DFT-PBEsol predicts that a 3-atom Ta cluster on bare β-Si3N4(0001) (lowest form found, unreacted with the surface) (remark: the same calculation in r2SCAN+rVV10 missed its lab check; the intact adatom is only metastable; rests on an intact structure that is metastable against reacting with the surface; the surface is metastable, as it has a lower form) has an E_b = [n E_adatom/slab − E_cluster/slab − (n − 1) E_slab]/n of -0.73 eV.

r2SCAN+rVV10 gives a 5-atom Fe cluster on CH3-terminated Si(111), with one CH3 per top-layer Si atom (lowest-energy structure found, unreacted with the surface) (remark: this method missed its lab check; may include a change of the surface itself; an atom lies within the surface; the lowest form lies wholly beneath the top layer; the flat form isn't level) an E_b = [n E_adatom/slab − E_cluster/slab − (n − 1) E_slab]/n of 0.22 eV, an E_(N−1) + E_1 − E_N (adsorbed clusters and isolated adatom) of 0.34 eV, a formation energy per atom with respect to bulk metal of 1.45 eV, a binding energy per atom relative to free atoms (positive = bound) of 3.43 eV and a ΔE of fission into supported clusters of size 3 and 2 of 0.45 eV.

DFT-PBEsol predicts that a 6-atom Al cluster on hydroxylated monoclinic HfO2(-111), with 2.3 terminal OH and 2.3 bridging OH per nm² (lowest-energy structure found, unreacted with the surface) (remark: the same calculation in r2SCAN+rVV10 missed its lab check; rests on an intact structure that is metastable against reacting with the surface) has an E_b = [n E_adatom/slab − E_cluster/slab − (n − 1) E_slab]/n of 0.55 eV, an E_(N−1) + E_1 − E_N (adsorbed clusters and isolated adatom) of 0.97 eV, a formation energy per atom with respect to bulk metal of 0.95 eV, a binding energy per atom relative to free atoms (positive = bound) of 2.86 eV, a ΔE of fission into supported clusters of size 4 and 2 of 1.44 eV and a ΔE of fission into supported clusters of size 3 and 3 of 1.72 eV.